r2SCAN+D3(BJ) predicts that V2Se in No. 129 (lattice fixed to that of V2Te) has a mean distance to the closest neighbouring atom of 2.567 Å and an average Se-site bond length (9 nearest neighbors) of 2.850 Å.